Simulation summary

C_As at the In0.25Ga0.75As/GaAs(001) interface, impurity sheet density 0.78×10¹⁴ cm⁻²
functional: r²SCAN
segregation energy from bulk GaAs: -0.10 eV
segregation energy from bulk In0.25Ga0.75As: 0.03 eV

film of Sr5Si3 on InGaP2 (001)
functional: r²SCAN
energy per unit interface area: -0.96 J m-2

Rh (111) deposited on KCl (001)
functional: r2SCAN+rVV10
vertical distance across the interface: 2.65 Å

film of TaSi2 (10-10) on Ta2Se3 (10-1)
functional: r2SCAN+rVV10
work of separation: 1.49 J m-2
smallest cross-interface atomic separation: 2.48 Å
contact potential difference Φ(TaSi2) − Φ(Ta2Se3): -0.66 eV

film of CrSb (0001) on Ni (111)
functional: r2SCAN+rVV10
work of separation: 2.69 J m-2
smallest cross-interface atomic separation: 2.41 Å
contact potential difference Φ(CrSb) − Φ(Ni): -1.66 eV

junction between CaTiO3 and AgSbO3 on a (001) CaTiO3 substrate
functional: a dielectric-dependent hybrid with spin–orbit coupling
barrier height for holes going from CaTiO3 to AgSbO3: -0.559 eV
theoretical band gap Eg of CaTiO3: 3.919 eV
theoretical band gap Eg of AgSbO3: 1.189 eV

Ni3Pt on amorphous HfSiO4
functional: r²SCAN
remark: a learned potential made the glass; this method failed a lab check: effective work function on HfO₂
eWF: 4.732 eV

junction between GaP0.375As0.625 and Ge on a (110) Ge substrate
functional: HSE06 with spin–orbit coupling
remark: this method failed a lab check: barrier for electrons
barrier height for electrons going from GaP0.375As0.625 to Ge: -0.139 eV

Mo in place of Ni at the interface of NiGe(001) on Ge(001), 1.03×10¹⁴ per cm²
functional: HSE06
remark: the Fermi level reaches a band edge; a coarse k-mesh; an idealized interface; the same calculation in r2SCAN failed its lab check
dopant-induced shift of the electron Schottky barrier: -0.07 eV

film of crystalline W3NbC4 on a-HfO2, interfacial oxygen 4.5 nm⁻²
functional: r²SCAN
remark: a learned potential made the glass
separated-electrode WF: 5.329 eV

film of ZrRu2 on β-Ga2O3 (-201)
functional: r²SCAN
energy per unit interface area: -0.14 J m-2

junction between Ga0.4375Al0.5625N and Ga0.8125Al0.1875N on a (0001) GaN substrate
functional: HSE06 with spin–orbit coupling
barrier height for electrons going from Ga0.4375Al0.5625N to Ga0.8125Al0.1875N: -0.440 eV
theoretical band gap Eg of Ga0.4375Al0.5625N: 4.217 eV
theoretical band gap Eg of Ga0.8125Al0.1875N: 3.572 eV

Si3Ge channel with an a-Ga2Hf2O7 dielectric
functional: r2SCAN with hybrid band edges
remark: a learned potential made the glass; this method failed its lab check
conduction band offset (barrier for electrons): 1.142 eV
valence band offset (barrier for holes): 3.539 eV

Pd (111) deposited on CuAlO2 (01−12)
functional: r2SCAN+rVV10
vertical distance across the interface: 2.09 Å

film of ZrIr2 on InGaP2 (110)
functional: r²SCAN
energy per unit interface area: 0.43 J m-2

film of tetragonal MoO2 (101) on ZnSe (110)
functional: r2SCAN+rVV10
remark: this method failed a lab check: work of separation
work of separation: 0.58 J m-2